HSE06 hybrid DFT gives Na3LiH12Si8O24 (P1) (remark: doubtful: it includes the strain energy of another functional's geometry) a mixing energy relative to NaH3Si2O6 and LiH3Si2O6 in the Fdd2 structure of 0.079 meV/atom. r2SCAN+D3(BJ) predicts that NaLi3H12Si8O24 (P1) (remark: doubtful: it includes the strain energy of another functional's geometry) has a mixing energy relative to NaH3Si2O6 and LiH3Si2O6 in the Fdd2 structure of 0.710 meV/atom.